Computed values

Compound	Space group	Theory	Remark	Result	experimental value
AgScSe2	No. 166	hybrid DFT (HSE06)	-	computed min. direct gap 2.58 eV; mass density 5.83 g cm⁻³; formation energy ΔEcp relative to the most competing phases 41 meV per atom	AgScSe2 (orthorhombic, AgErSe2 type, P212121): density = 5.33 g/cm³ (X-ray density)
Ba3Si2O4Te3	R3m	hybrid DFT (HSE06)	-	computed min. direct gap 2.82 eV	-
ScNHI	No. 63	r²SCAN+rVV10	-	computed min. direct gap 1.99 eV	-
NbReO6	No. 5	r²SCAN+rVV10	-	computed min. direct gap 2.18 eV	-
YHfTaO6	No. 15	hybrid DFT (HSE06)	-	computed min. direct gap 4.75 eV; computed E_gap with SO coupling 4.75 eV; mass density 8.46 g cm⁻³; formation energy ΔEcp relative to the most competing phases 41 meV per atom	-
SbTeI (antimony telluroiodide)	No. 160	hybrid DFT (HSE06)	-	computed min. direct gap 1.26 eV	-
NaAlSe2	No. 122	hybrid DFT (HSE06)	-	computed min. direct gap 3.69 eV; mass density 3.25 g cm⁻³; formation energy ΔEcp relative to the most competing phases -60 meV per atom	-
Sr2RhSbO6	No. 148	hybrid DFT (HSE06)	-	computed min. direct gap 2.00 eV	-
rhombohedral lanthanum cobalt manganite	-	r²SCAN+U	-	computed min. direct gap 2.10 eV	-
Ba2HfSnO6	No. 139	hybrid DFT (HSE06)	-	computed min. direct gap 5.61 eV; computed E_gap with SO coupling 5.57 eV; mass density 7.78 g cm⁻³; formation energy ΔEcp relative to the most competing phases -5 meV per atom	-
RbScO2	No. 166	hybrid DFT (HSE06)	-	computed min. direct gap 5.32 eV; mass density 4.61 g cm⁻³; formation energy ΔEcp relative to the most competing phases 17 meV per atom	-
Cs3SbS4	I-43m	DFT (r2SCAN)	-	computed min. direct gap 2.83 eV	-
ThVN3	R3c	hybrid DFT (HSE06)	-	computed min. direct gap 2.13 eV	-
BaZn2S3	Pmn21	hybrid DFT (HSE06)	-	computed min. direct gap 3.17 eV	-
Ba3Nd2Y2O9	No. 155	hybrid DFT (HSE06)	4f levels left out	computed min. direct gap 4.70 eV	-
Ca3SbN	No. 221	hybrid DFT (HSE06)	-	computed min. direct gap 1.10 eV	-